DFT results

We ran PBEsol ΔSCF on HSE06 geometries on a Ga atom (bonded to 4 N at 1.94 to 1.96 Å; 3.4 Å from the defect's centre; 1.6 Å into the GaN from the interface at the N face (000-1) of GaN) at interstitial H (charge +1; 2.8 Å into the GaN from the interface at the N face (000-1) of GaN) in a stack of pseudomorphic Al0.25Ga0.75N on GaN(0001) (remark: atoms' shifts narrowly missed their lab check; one small model of the interface; the alloy is an ordered stand-in) and found that its EB(Ga 2p) − ⟨EB⟩(Ga 2p inside defect-free GaN) is 0.31 eV, its initial-state Ga 2p CLS vs. the mean line of the defect-free GaN interior is 0.29 eV and its contribution of final-state effects to the gallium 2p XPS peak shift from the mean position inside the GaN without the defect is 0.02 eV.
When a Ga atom (neighbours O at 1.86, 1.88, 1.89 and 2.05 Å; H at 1.70 Å; nearest metal Ga at 2.78 Å; 1.7 Å from the defect) at an O vacancy holding one H (charge +1; as H on metal; the missing O was bonded to 1 In and 3 Ga; nearest metals Ga at 1.9 Å, Ga at 1.9 Å, Ga at 2.2 Å, In at 2.3 Å and Ga at 3.4 Å) in amorphous In-Ga oxide (In:Ga = 1:2) is calculated with r²SCAN ΔSCF (remark: not checked against measurements; a learned potential made the glass; without the cell's charged background, about 0.2 eV higher per unit of positive charge), the Ga 2p XPS binding energy shift vs. the mean over Ga atoms in the defect-free film is -0.01 eV.
We ran r²SCAN ΔSCF on a Ga atom (neighbours O at 1.84, 1.85 and 1.89 Å; H at 1.53 Å; nearest metal In at 3.00 Å; 1.53 Å from the defect) at interstitial H (charge -1; as H on metal; nearest metals Ga at 1.5 Å, In at 2.3 Å, Ga at 3.4 Å, Ga at 3.7 Å and Zn at 3.8 Å) in a-In–Ga–Zn–O with cation ratio In:Ga:Zn = 3:2:1 (remark: not checked against measurements; a learned potential made the glass; usually not the lowest form at this charge; includes a lasting rearrangement of the glass; without the cell's charged background, about 0.2 eV higher per unit of positive charge) and found that its Ga 2p XPS binding energy shift vs. the mean over Ga atoms in the defect-free film is 0.10 eV.
When a Ga atom (with a share of the trapped electrons; neighbours O at 1.89, 1.90 and 2.06 Å; nearest metal Zn at 2.42 Å; 3.33 Å from the defect) at interstitial H (charge -1; as a hydroxyl; nearest metals Ga at 2.4 Å, Zn at 2.4 Å, Zn at 2.8 Å, Zn at 3.0 Å and Zn at 3.1 Å) in amorphous ternary oxide containing gallium and zinc in a mole ratio of 1 to 5 is calculated with r²SCAN ΔSCF (remark: not checked against measurements; a learned potential made the glass; metals trap two of the electrons, and in HSE06 such forms are almost never as stable as charge +1; includes a lasting rearrangement of the glass; without the cell's charged background, about 0.2 eV higher per unit of positive charge), the Ga 2p XPS binding energy shift vs. the mean over Ga atoms in the defect-free film is -0.41 eV.
When a Ga atom (bonded to 5 O at 1.87 to 2.07 Å; bonded to the added O; 2.9 Å into the amorphous InGaZnO4 from the interface) at interstitial O (charge -2; 4.4 Å into the amorphous InGaZnO4 from the interface) in a stack of a-SiO2 on a-InGaZnO4 is calculated with r²SCAN ΔSCF on HSE06 geometries (remark: atoms' shifts narrowly missed their lab check; one small model of the interface; atoms move off their sites), the Ga 2p core-electron binding energy shift (ΔCEBE), zeroed at the interior average of the amorphous InGaZnO4 film without the defect is -0.94 eV.
We ran r²SCAN ΔSCF on a Ga atom (with a share of the trapped electrons; neighbours O at 1.87, 1.92 and 1.94 Å; nearest metal Ga at 2.46 Å; 4.96 Å from the defect) at interstitial H (charge -1; as a hydroxyl; nearest metals Zn at 2.4 Å, Zn at 2.5 Å, Ga at 2.6 Å, Ga at 2.8 Å and Zn at 3.0 Å) in amorphous Ga-Zn oxide (Ga:Zn = 1:1) (remark: not checked against measurements; a learned potential made the glass; metals trap two of the electrons; includes a lasting rearrangement of the glass; without the cell's charged background, about 0.2 eV higher per unit of positive charge) and found that its Ga 2p XPS binding energy shift vs. the mean over Ga atoms in the defect-free film is -0.50 eV.
We ran r²SCAN ΔSCF on HSE06 geometries on a Ga atom (bonded to 2 N at 1.95 to 1.99 Å and 1 O at 2.22 Å; bonded to the added O; 0.6 Å into the GaN from the interface at the Ga face (0001) of GaN) at an N vacancy with added O (charge 0; spin moment 1 μB; 1.4 Å into the GaN from the interface at the Ga face (0001) of GaN) in a stack of GaN capped with SiO2 on its polar surfaces (remark: atoms' shifts narrowly missed their lab check; one small model of the interface; the mean of any spin-split line) and found that its EB(Ga 2p) − ⟨EB⟩(Ga 2p inside defect-free GaN) is 0.27 eV.
When a Ga atom (with a share of the trapped electrons; neighbours O at 1.88, 1.93, 2.01 and 2.31 Å; nearest metal Ga at 2.45 Å; 2.81 Å from the defect) at an O vacancy holding one H (charge -1; as H on metal; the missing O was bonded to 2 In and 2 Ga; nearest metals Ga at 2.3 Å, In at 2.3 Å, Ga at 2.5 Å, In at 2.7 Å and Ga at 2.8 Å) in amorphous ternary oxide containing indium and gallium in a mole ratio of 1 to 1 is calculated with LAK ΔSCF on r²SCAN geometries (remark: not checked against measurements; a learned potential made the glass; it may ionize in a larger cell; metals trap two of the electrons, and in HSE06 such forms are almost never as stable as charge +1; without the cell's charged background, about 0.2 eV higher per unit of positive charge), the Ga 2p XPS binding energy shift vs. the mean over Ga atoms in the defect-free film is -1.24 eV.
When a Ga atom (neighbours O at 1.87, 1.90, 1.92, 1.95 and 2.09 Å; nearest metal Ga at 2.94 Å; 2.3 Å from the defect) at interstitial H (charge +1; as a hydroxyl; nearest metals Ga at 2.3 Å, Zn at 2.5 Å, Zn at 2.5 Å, Ga at 2.9 Å and Ga at 3.1 Å) in amorphous ternary oxide containing gallium and zinc in a mole ratio of 2 to 1 is calculated with r²SCAN ΔSCF (remark: not checked against measurements; a learned potential made the glass; without the cell's charged background, about 0.2 eV higher per unit of positive charge), the Ga 2p XPS binding energy shift vs. the mean over Ga atoms in the defect-free film is 0.17 eV.
We ran HSE06 ΔSCF on r²SCAN geometries on a Ga atom (neighbours O at 1.88, 1.90, 1.94, 1.96 and 2.05 Å; nearest metal Ga at 2.92 Å) in amorphous Ga-Zn oxide (Ga:Zn = 5:1) (defect-free, quenched sample 7) (remark: not checked against measurements; a learned potential made the glass) and found that its Ga 2p XPS binding energy shift vs. the mean over Ga atoms in the defect-free film is 0.06 eV.
When a Ga atom (with a share of the trapped electrons; neighbours O at 1.90, 1.96 and 1.96 Å; nearest metal Ga at 2.48 Å; 2.41 Å from the defect) at interstitial H (charge -1; as a hydroxyl; nearest metals Ga at 2.4 Å, Ga at 2.5 Å, In at 2.6 Å, Ga at 3.0 Å and Ga at 3.1 Å) in amorphous ternary oxide containing indium and gallium in a mole ratio of 1 to 5 is calculated with LAK ΔSCF on r²SCAN geometries (remark: not checked against measurements; a learned potential made the glass; metals trap two of the electrons, and in HSE06 such forms are almost never as stable as charge +1; without the cell's charged background, about 0.2 eV higher per unit of positive charge), the Ga 2p XPS binding energy shift vs. the mean over Ga atoms in the defect-free film is -0.30 eV.
When a metal with a share of the trapped electrons at an O vacancy holding one H (charge -1; with two electrons trapped on metals) in a-In–Ga–Zn–O with cation ratio In:Ga:Zn = 2:3:1 is calculated with HSE06 ΔSCF on r²SCAN geometries (remark: not checked against measurements; a learned potential made the glass; without the cell's charged background, about 0.2 eV higher per unit of positive charge; some sites may ionize in a larger cell; some sites aren't minima in HSE06; some sites include a lasting rearrangement of the glass; most sites are probably less stable than at charge +1), the avg. ΔBE(Ga 2p) (24 Ga sites, vs. mean Ga BE of the defect-free film) is -0.60 eV, the lowest shift in Ga 2p core-electron binding energy (ΔCEBE) among 24 gallium sites, measured from the gallium mean in the defect-free film is -1.07 eV, the highest Ga 2p core-level shift among 24 Ga sites, relative to the mean Ga 2p binding energy of the defect-free film is 0.00 eV, the avg. ΔBE(In 3d) (26 In sites, vs. mean In BE of the defect-free film) is -0.47 eV, the lowest shift in In 3d core-electron binding energy (ΔCEBE) among 26 indium sites, measured from the indium mean in the defect-free film is -0.80 eV and the highest In 3d core-level shift among 26 In sites, relative to the mean In 3d binding energy of the defect-free film is 0.22 eV.
When a Ga atom (neighbours O at 1.83, 1.84 and 1.84 Å; H at 1.63 Å; nearest metal Zn at 3.10 Å; 1.63 Å from the defect) at an O vacancy holding one H (charge +1; as H on metal; the missing O was bonded to 2 Ga and 1 Zn; nearest metals Ga at 1.8 Å, Zn at 2.2 Å, Ga at 2.9 Å, Zn at 3.1 Å and Zn at 3.2 Å) in amorphous In-Ga-Zn oxide (In:Ga:Zn = 1:1:2) is calculated with LAK ΔSCF on r²SCAN geometries (remark: not checked against measurements; a learned potential made the glass; includes a lasting rearrangement of the glass; without the cell's charged background, about 0.2 eV higher per unit of positive charge), the Ga 2p XPS binding energy shift vs. the mean over Ga atoms in the defect-free film is 0.22 eV.
We ran r²SCAN ΔSCF on a Ga atom (neighbours O at 1.85, 1.85 and 1.89 Å; H at 1.65 Å; nearest metal In at 3.33 Å; 1.65 Å from the defect) at an O vacancy with one H 3.7 Å away (charge -1; as H on metal; the missing O was bonded to 2 In and 1 Ga; the metals nearest to the vacant site are In at 2.0 Å, In at 2.0 Å, In at 3.4 Å, In at 3.4 Å and In at 3.5 Å) in amorphous ternary oxide containing indium and gallium in a mole ratio of 3 to 1 (remark: not checked against measurements; a learned potential made the glass; metals trap two of the electrons, and in HSE06 such forms are almost never as stable as charge +1; without the cell's charged background, about 0.2 eV higher per unit of positive charge) and found that its Ga 2p XPS binding energy shift vs. the mean over Ga atoms in the defect-free film is -0.01 eV.
We ran LAK ΔSCF on r²SCAN geometries on a Ga atom (with a share of the trapped electrons; neighbours O at 1.88, 1.89 and 1.93 Å; nearest metal Ga at 2.45 Å; 5.11 Å from the defect) at interstitial H (charge -1; as a hydroxyl; nearest metals Ga at 2.3 Å, Ga at 2.5 Å, Ga at 2.7 Å, Ga at 2.8 Å and Ga at 3.0 Å) in amorphous form of Ga2O3 (remark: not checked against measurements; a learned potential made the glass; metals trap two of the electrons; includes a lasting rearrangement of the glass; without the cell's charged background, about 0.2 eV higher per unit of positive charge) and found that its Ga 2p XPS binding energy shift vs. the mean over Ga atoms in the defect-free film is -0.58 eV.
When a Ga atom (neighbours O at 1.89, 1.93, 2.02 and 2.06 Å; H at 1.60 Å; nearest metal In at 3.05 Å; 1.6 Å from the defect) at an O vacancy holding one H (charge +1; as H on metal; the missing O was bonded to 2 Ga; nearest metals Ga at 1.8 Å, Ga at 2.4 Å, Zn at 2.7 Å, Ga at 2.9 Å and Zn at 3.0 Å) in a-In–Ga–Zn–O with cation ratio In:Ga:Zn = 1:4:1 is calculated with HSE06 ΔSCF on r²SCAN geometries (remark: not checked against measurements; a learned potential made the glass; without the cell's charged background, about 0.2 eV higher per unit of positive charge), the Ga 2p XPS binding energy shift vs. the mean over Ga atoms in the defect-free film is -0.04 eV.